## monoclinic HNaSn (P21/m)
DFT (r2SCAN) results
density: 3.667 g/cm³
mean distance to the nearest neighbour: 2.033 Å
lattice constant a: 5.013 Å
lattice constant b: 4.489 Å
lattice constant c: 6.181 Å
β of the conventional cell: 111.7 °

## tetragonal SnVZr (P4/nmm)
DFT (r2SCAN) results
density: 7.394 g/cm³
mean distance to the nearest neighbour: 2.789 Å
lattice constant a: 3.892 Å
lattice constant c: 7.733 Å
mean distance from the V site to its 8 nearest neighbours: 2.745 Å

## tetragonal Ca4CdTe5 (I4/mmm)
DFT (r2SCAN) results
density: 4.774 g/cm³
mean distance to the nearest neighbour: 3.125 Å
lattice constant a: 4.475 Å
lattice constant c: 31.63 Å
mean distance from the Cd site to its 6 nearest neighbours: 3.135 Å

## rhombohedral Cd4Se4SnTe (R3m)
r2SCAN+rVV10 results
density: 6.922 g/cm³
mean distance to the nearest neighbour: 2.863 Å
lattice constant a: 4.094 Å
lattice constant c: 50.18 Å
mean distance from the Cd site to its 6 nearest neighbours: 2.870 Å

## hexagonal CsCuTe (P63/mmc)
DFT (r2SCAN) results
density: 5.323 g/cm³
mean distance to the nearest neighbour: 3.023 Å
lattice constant a: 4.487 Å
lattice constant c: 11.60 Å
mean distance from the Cs site to its 12 nearest neighbours: 3.888 Å

## rhombohedral ordered Sr1.5Ca0.5Rh3Zn (R3m)
DFT (r2SCAN) results
density: 7.774 g/cm³
mean distance to the nearest neighbour: 2.783 Å
lattice constant a: 5.546 Å
lattice constant c: 25.28 Å
mean distance from Sr to its 16 nearest neighbours: 3.217 Å
mean distance from Ca to its 16 nearest neighbours: 3.200 Å

## cubic PdSn2 (Fm-3m), uniaxially strained by +3% along [001]
DFT (r2SCAN) results
density: 8.332 g/cm³
mean distance to the nearest neighbour: 2.814 Å
shortest distance from Sn to its first shell of neighbours: 2.814 Å
longest distance from Sn to its first shell of neighbours: 2.814 Å
mean transverse strain: -1.062 %

## ZB gallium monoarsenide, +1% equibiaxial strain in (110)
DFT (r2SCAN) results
density: 5.199 g/cm³
mean distance to the nearest neighbour: 2.460 Å
shortest distance from Ga to its first shell of neighbours: 2.460 Å
longest distance from Ga to its first shell of neighbours: 2.473 Å
strain normal to the (110) plane: -0.486 %
observed: unstrained GaAs (cubic, F-43m): density = 5.318 g/cm³ (300 K)

## β-PbO2 (P42/mnm)
DFT (r2SCAN) results
density: 9.335 g/cm³
mean distance to the nearest neighbour: 2.170 Å
lattice constant a: 4.994 Å
lattice constant c: 3.413 Å
mean distance from the Pb site to its 6 nearest neighbours: 2.178 Å
observed: density = 9.38 g/cm³ (tetragonal), a = 4.952, c = 3.386 Å (plattnerite)

## tetragonal Ag2LaMg2 (I4/mmm)
DFT (r2SCAN) results
density: 5.609 g/cm³
mean distance to the nearest neighbour: 2.913 Å
lattice constant a: 4.306 Å
lattice constant c: 12.88 Å
mean distance from the Ag site to its 5 nearest neighbours: 2.816 Å

## Ba4ZrSnO8 (Cmmm)
DFT (r2SCAN) results
density: 6.314 g/cm³
mean distance to the nearest neighbour: 2.245 Å
lattice constant a: 5.895 Å
lattice constant b: 13.43 Å
lattice constant c: 5.893 Å
mean distance from Zr to its 6 nearest neighbours: 2.099 Å

## hexagonal AgF2Li (P63/mmc)
DFT (r2SCAN) results
density: 5.821 g/cm³
mean distance to the nearest neighbour: 2.139 Å
lattice constant a: 2.965 Å
lattice constant c: 11.45 Å
mean distance from the Li site to its 6 nearest neighbours: 2.031 Å

## Cs2KInBr2Cl2 (P2/m)
DFT (r2SCAN) results
density: 3.396 g/cm³
mean distance to the nearest neighbour: 3.342 Å
lattice constant a: 8.356 Å
lattice constant b: 4.823 Å
lattice constant c: 8.359 Å
β of the conventional cell: 109.3 °

## tetragonal AgK5O2S (P4/mmm)
DFT (PBEsol) results
density: 2.506 g/cm³
mean distance to the nearest neighbour: 2.486 Å
lattice constant a: 5.181 Å
lattice constant c: 9.072 Å
mean distance from the Ag site to its 2 nearest neighbours: 1.994 Å

## rhombohedral ordered Hg0.25Zn0.75S0.5Te0.5 (R3m)
DFT (r2SCAN) results
density: 5.854 g/cm³
mean distance to the nearest neighbour: 2.466 Å
lattice constant a: 4.133 Å
lattice constant c: 41.19 Å
mean distance from the Hg site to its 4 nearest neighbours: 2.763 Å

## rhombohedral AsBaBiCaO6 (R3)
DFT (r2SCAN) results
density: 6.690 g/cm³
mean distance to the nearest neighbour: 2.040 Å
lattice constant a: 5.869 Å
lattice constant c: 13.91 Å
mean distance from the As site to its 6 nearest neighbours: 1.868 Å